Computed values

| formula | symmetry | system | functional | result |
|---|---|---|---|---|
| cubic perovskite PbSnO3 | Pm-3m | - | PBEsol | lowest Γ-point phonon frequency excluding acoustic modes (imaginary reported as negative) -114.5 cm^-1; average high-frequency dielectric constant 6.260 |
| CdZn2O3 | P6_3mc | under uniaxial strain of +1.6% in the [0001] direction | r2SCAN | atomic volume 13.2 A^3/atom |
| ordered Hf1.5Zr1.5O | C2 | - | SevenNet-l3i5 (machine-learned potential) | Hill-averaged shear modulus GH 45.89 GPa; Hill Young's modulus EH 123.8 GPa |
| Pb3S2Se | P-3m1 | +1.5% uniaxial strain along [0001], other dimensions held | PBEsol | strain energy per atom 1.446 meV per atom; uniaxial stress (tension positive) 1.219 GPa |